PBEsol run on Ta4MoC4 [No. 87] finished: minimum optical phonon frequency ω_min at the Γ point (imaginary modes negative) = 145.7 cm⁻¹
GFN1-xTB (tight binding) run on wurtzite InN, -0.8% uniaxial strain along [11-20] finished: minimum optical phonon frequency ω_min at the Γ point (imaginary modes negative) = 67.77 cm⁻¹